Calculated properties

We ran rev-vdW-DF2 on an ordered monolayer of the aminosilane C16H21NSi (O-H* + R-SiMe2(NMe2) → O-SiMe2R* + HNMe2, R = biphenyl-4-yl) on hydroxylated α-Al₂O₃(0001) (15.3 bridging OH/nm²) (Γ = 2.04 molecules nm⁻², 2/cell) (remark: this kind of calculation missed its lab check; such changes were mostly too negative) and found that its change in work function on coating (the step in the vacuum level, with no band bending) is 0.47 eV.
We ran HSE06 on r2SCAN geometries on an O atom (bonded to 2 In and 1 Ga; 2.68 Å from the defect) at an O vacancy holding two H (charge +2; as one H on metal and a hydroxyl; the missing O was bonded to 3 In and 1 Ga; nearest metals In at 2.2 Å, In at 2.2 Å, In at 2.3 Å, Ga at 2.4 Å and In at 3.1 Å) in non-crystalline In–Ga–Zn oxide with [In]:[Ga]:[Zn] = 4:1:1 (remark: such values missed their lab check; a learned potential made the glass) and found that its quadrupole coupling C_Q of ¹⁷O is 5.50 MHz.
We ran r²SCAN on an interstitial water molecule (undissociated or as an OH pair) in a-InGaZnO₄ (at a site beside a void where it rests at charge 0 as two hydroxyls, with O bonded to Zn at 1.92 Å, In at 2.11 Å, Zn at 2.24 Å, and O bonded to Ga at 1.96 Å, Zn at 2.17 Å, Ga at 2.20 Å) (remark: a learned potential made the glass; not checked against measurements, and a related check on crystals missed; one site in one model) and found that its energy as two hydroxyls less that as the whole molecule is -0.39 eV.
We ran r2SCAN+rVV10 on the etch step (*Si)3SiH + H2O(g) + NH3(g) → (*Si)3Si(OH) + H2(g) + NH3(g) (H2O replacing H, with NH3 as the proton's relay) on Si(111) whose top-layer Si atoms each carry one H (1.15 nm² surface cell) (remark: the saddle covers only part of the step) and found that its zero-point correction to the activation barrier (from the adsorbed state) is -0.04 eV and its zero-point correction to the transition-state energy (relative to the separated reactants) is 0.11 eV.
We ran rev-vdW-DF2 on CNH2 adsorbed on Hf/N-terminated HfN(100) (remark: the program warned about an electronic state) and found that its net Bader charge on the adsorbate is -0.59 e, its work function change on adsorption (one adsorbate per 1.03 nm²) is -0.15 eV and its highest harmonic wavenumber of the adsorbate is 3368 cm-1.
When B-steps, running along a close-packed direction with triangular microfacets, on the (111) surface of Cu (#225) (obtained from the unreconstructed stepped (775) surface with single-layer steps and 13.8 Å terraces) is calculated with r2SCAN+rVV10 on rescaled PBEsol geometries (remark: this method missed its lab check), the step formation energy per period is 313 meV and the step formation energy per length is 123.8 meV/Å.
When an In atom (bonded to 6 O; 2.86 Å from the defect) at interstitial H (charge +1; as a hydroxyl; nearest metals Ga at 2.5 Å, Ga at 2.6 Å, Ga at 2.6 Å, In at 2.8 Å and In at 2.9 Å) in amorphous oxide of In and Ga in the atomic ratio 2:1 is calculated with LAK on r2SCAN geometries (remark: such values missed their lab check, which had only other elements; a learned potential made the glass), the quadrupole coupling C_Q of ¹¹⁵In is 207 MHz.
When the aqueous cleavage of the Si-O bond of SiH2(OH)-OSiH3 (a cluster model of hydrogen silsesquioxane) by H3PO4 (3 further explicit waters, etchant at 1 mol/L, associative path) is calculated with PBE0-D3(BJ)/SMD//B3LYP-D4 (remark: this method missed its lab check), the Gibbs energy barrier at 25 °C (largest rise from the reactants or any minimum reached first) is 64.1 kJ/mol and the log10 of the Eyring rate per bond in s⁻¹ (25 °C, 1 mol/L of etchant) is 1.6.
We ran r2SCAN+rVV10 on one Ag atom on free-standing monolayer h-BN with a six-atom hole (one ring) whose 6 rim atoms each carry one H (at the transition state for passing through) and found that its distance from the sheet's mid-plane is 0.31 Å, its Bader charge of Ag is 0.09 e, its Hirshfeld moment of Ag is 0.47 μB, its net spin moment is 1 μB, its shortest Ag-H distance is 2.10 Å and its deformation energy of the sheet is 0.52 eV.
We ran r2SCAN-D4//ωB97X-D3(BJ) on the unimolecular decomposition of SeH(CF₃)(g) to Se(CF₃)(g) and H(g) (remark: not checked against measurements) and found that its bond dissociation energy at 0 K is 3.26 eV.
We ran RPBE on Rh(111)-supported Mo4 cluster (non-reacted adsorption configuration) (remark: the same calculation in r2SCAN+rVV10 missed its lab check; rests on an intact structure that is metastable against reacting with the surface) and found that its energy of the heaped or upright form less the flat-lying form is 1.21 eV.
When the ligand transfer F* + SiCl4 → Cl* + SiFCl3, which hands Cl to a top Al atom (originally bonded to 6 F; already with 1 Cl in place of as many F) on α-AlF₃(011̄2) at the hexacoordinated surface site (1.92 nm² surface cell) is calculated with r2SCAN+rVV10, the zero-point correction to the activation barrier (from the adsorbed state) is -0.01 eV, the zero-point correction to the transition-state energy (relative to the separated reactants) is 0.01 eV and the zero-point correction to the adsorption energy before reaction is 0.02 eV.
We ran scalar-relativistic MP2 on an isolated pair of neutral Ca and Ru atoms (lowest electronic state found, spin-unrestricted) (remark: unlike r2SCAN's) and found that its net number of unpaired spins (1.8 Å apart) is 0.00.
When an O atom (of a hydroxyl; neighbours In at 2.16 Å (which has 6 O), In at 2.17 Å (6 O), Zn at 2.25 Å (5 O); H at 0.981 Å; 0.98 Å from the defect) at interstitial H (charge -1; as a hydroxyl; nearest metals Zn at 2.2 Å, In at 2.5 Å, In at 2.7 Å, Ga at 3.3 Å and Ga at 3.3 Å) in amorphous In-Ga-Zn oxide (In:Ga:Zn = 3:1:2) is calculated with LAK ΔSCF on r2SCAN geometries (remark: a learned potential made the glass; the structure isn't a minimum in HSE06; it may ionize in a larger cell; metals trap two of the electrons, and in HSE06 such forms are almost never as stable as charge +1; includes a lasting rearrangement of the glass; without the cell's charged background, about 0.2 eV higher per unit of positive charge), the core-level O 1s binding-energy shift (relative to its element's mean in the defect-free film) is 1.77 eV.
We ran r²SCAN on F at the Σ13 (31-40)[0001] symmetric tilt grain boundary in hcp Ru (one solute atom per 0.83 nm²) (remark: not checked against measurements; the host has moments that may be an artifact) and found that its free-surface segregation energy from a substitutional site in bulk Ru (negative if bound) (solute at its most stable site on either fracture surface) is -5.71 eV.
When Hf-site Zr paired with H at an interstitial site in monoclinic HfO₂ (#14) (charge +1, atom: Zr with 7 O at 2.04 to 2.30 Å, part of the defect) is calculated with HSE06 ΔSCF on r2SCAN geometries (remark: such values missed their lab check, which had only other elements), the core-level Zr 3d binding-energy shift (relative to Zr on Hf's site at charge 0) is 0.35 eV.
We ran HSE06 at r2SCAN's lattice on O-site C paired with K at an interstitial site in alpha-quartz SiO₂ (C1 geometry, q = +2) and found that its bond length C-O (at the defect) is 1.496 Å.
We ran CCSD(T)//ωB97X-D3(BJ) on the dissociative attachment of a free electron to AsClBr₂ (gas phase, products AsBr₂⁻ and Cl) (remark: not checked against measurements; a ground state's spin is unsure) and found that its thermochemical threshold energy at 0 K is 1.11 eV.
We ran r2SCAN + transition-state theory on an O vacancy in amorphous In-Ga-Zn oxide (In:Ga:Zn = 2:3:1) (174-atom sample no. 6) (remark: a learned potential made the glass; not checked against measurements; a lower path may be missing) and found that its log10 of the defect's diffusivity in cm²/s (charge +2, at 100 °C) is -27.2, its log10 of the defect's diffusivity in cm²/s (charge +2, at 200 °C) is -21.6, its log10 of the defect's diffusivity in cm²/s (charge +2, at 300 °C) is -18.0 and its log10 of the defect's diffusivity in cm²/s (charge +2, at 400 °C) is -15.4.
When substitutional defect Zn_In in an unsupported InSe sheet one monolayer thick is calculated with HSE (remark: such sites, shapes and spins missed their lab check), the net spin moment (charge +1) is 0.0 μB, the distance from the Zn atom to its nearest neighbour, Se (charge +1) is 2.39 Å, the Bader charge of the Zn atom (charge +1) is 0.80 e, the net spin moment (charge 0) is 1 μB, the distance from the Zn atom to its nearest neighbour, Se (charge 0) is 2.44 Å and the Bader charge of the Zn atom (charge 0) is 0.68 e.
We ran harmonic transition-state theory on r2SCAN+rVV10//rev-vdW-DF2 on the reaction H2O* + O* → 2 OH* on Mo/Si-terminated tetragonal MoSi2(110) (remark: the same calculation in rev-vdW-DF2 missed its lab check on barriers; a lower minimum lies just before the saddle) and found that its log10 of the forward rate constant in s⁻¹ (200 °C, per site at unit coverages) is 9.4, its log10 of the forward rate constant in s⁻¹ (300 °C, per site at unit coverages) is 9.8 and its log10 of the forward rate constant in s⁻¹ (400 °C, per site at unit coverages) is 10.0.
When the reaction Si2H6(g) → Si2H5* + H* (dissociative adsorption) at the two atoms of one dimer (bare Ge and bare Ge) on clean Si(001)-(2×1) with a top layer of Ge (2.36 nm² surface cell) is calculated with transition-state theory on rev-vdW-DF2//r2SCAN+rVV10 (remark: r2SCAN+rVV10 missed its lab check on barriers), the log10 of the rate constant of crossing the barrier in s⁻¹ (from the adsorbed state, 800 °C) is 9.3 and the log10 of the rate constant of crossing the barrier in s⁻¹ (from the adsorbed state, 1000 °C) is 9.7.
We ran harmonic transition-state theory on RPBE//rev-vdW-DF2 on the reaction Sc(N(CH3)2)* → Sc* + N(CH3)2* on Al/Sc-terminated Al3Sc(111) and found that its log10 of the forward rate constant in s⁻¹ (200 °C) is 0.2, its log10 of the forward rate constant in s⁻¹ (300 °C) is 2.5, its log10 of the forward rate constant in s⁻¹ (400 °C) is 4.1 and its log10 of the backward rate constant in s⁻¹ (300 °C, per site at unit coverages) is 10.7.
When the fluorine-on-oxygen substitutional defect in amorphous indium-gallium-zinc oxide (In:Ga:Zn molar ratio of 2:1:1) (O position with first-shell Ga at 1.83, 1.84 Å and Zn at 2.03 Å in the undefected host, E_F at the CB minimum, (1/2)F₂ and (1/2)O₂ as energy references) is calculated with DD-PBE0 (remark: a learned potential made the glass; not checked against measurements; one site in one model), the formation energy (charge +1) is -0.61 eV.
We ran r²SCAN on polar Pca2₁ ZrO₂ containing Y on 6.25% of cation sites together with compensating O-site vacancies on 1.56% of O sites (ε_biax = -1%, (111) film, one Zr₃₀Y₂O₆₃ SQS, monodomain, axes: 1 long, 3 along P (P = 0 in fluorite)) (remark: not checked against measurements) and found that its piezoelectric constant d33,f of a clamped film (along its normal) is -2.83 pm/V.
We ran HSE06 ΔSCF on r2SCAN geometries on a Ga atom (neighbours O at 1.79, 1.83, 1.87 and 1.91 Å; nearest metal Ga at 3.05 Å) in non-crystalline In–Ga–Zn oxide with [In]:[Ga]:[Zn] = 1:1:4 (quenched, defect-free, sample ID 2) (remark: not checked against measurements; a learned potential made the glass) and found that its core-level Ga 2p binding-energy shift (relative to its element's mean in the defect-free film) is 0.24 eV.
We ran r²SCAN on HfO₂ in the polar orthorhombic Pca2_1 structure with Al replacing 12.5% and Si replacing 6.25% of the cations, charge-balanced by vacancies on 3.12% of the O sites (zero stress, single Hf₂₆Al₄Si₂O₆₂ SQS, single domain, axis 1 ∥ long axis, axis 3 ∥ P (fluorite reference)) (remark: not checked against measurements; uncertain, as one strain is very soft) and found that its piezoelectric constant d33 is -3.2 pm/V, its piezoelectric constant d31 is -3.4 pm/V, its piezoelectric constant d32 is -2.0 pm/V, its piezoelectric constant d15 is -10.2 pm/V and its piezoelectric constant d24 is 12.5 pm/V.
We ran r2SCAN+rVV10 on indium and tantalum co-doped HfO₂, antipolar orthorhombic phase (Pbca), at 3.12% and 3.12% of cation sites, respectively (relaxed lattice parameters and positions (zero stress), one Hf₃₀InTaO₆₄ SQS, no configurational averaging) and found that its mean Bader charge of In is 2.04 e, its mean Bader charge of Hf is 2.73 e, its mean Bader charge of Ta is 3.04 e and its mean Bader charge of O is -1.36 e.
When the gas-phase reaction SiMe3(OEt) → SiMe3(OH) + C2H4 is calculated with ωB97M-V//PBE0-D3(BJ) (remark: not checked against measurements), the activation enthalpy at 298 K (one step) is 267.0 kJ/mol, the Gibbs energy of activation at 298 K and 1 bar (one step) is 266 kJ/mol, the Gibbs energy of activation at 500 K and 1 bar (one step) is 264 kJ/mol and the Gibbs energy of activation at 700 K and 1 bar (one step) is 262 kJ/mol.
We ran B2GP-PLYP-D3(BJ)//ωB97X-D3(BJ) on the gas-phase dissociative ionization e⁻ + BH2(vinyl) → BH(vinyl)⁺ + H + 2 e⁻ (remark: not checked against measurements) and found that its thermochemical threshold energy at 0 K is 11.24 eV.
We ran r2SCAN+rVV10 on the reaction Si-C + HBr → Si-Br + H-C of one molecule with one Si-C bond in amorphous SiCN:H dielectric whose H atomic fraction is 39% (represented by Si₃₆N₂₂C₂₈H₅₄) (single representative site, Si-C length 1.87 Å, attacked Si coordination 1 N + 3 C, leaving C coordination 2 H + 2 Si, angles at C of 105, 113 and 117 deg to the bond, intact molecule beside it) (remark: the glass is a bond-switching model) and found that its distance from the attacked Si to the leaving C is 1.87 Å, its distance from the attacked Si to the molecule's Br is 6.00 Å, its distance from the molecule's Br to the transferred H is 1.43 Å and its distance from the leaving C to the transferred H is 6.01 Å.
When a surface W atom (bonded to 3 C; level with the surface's top heavy atom; one of 12 alike) of bare WC(0001), ending in W is calculated with RPBE ΔSCF on r2SCAN+rVV10 geometries (remark: its lab check passed, but had no case like this; the slab is probably too thin, so it may be 0.4 eV off), the core-level W 4f7/2 binding-energy shift (relative to the substrate's own line) is -0.03 eV.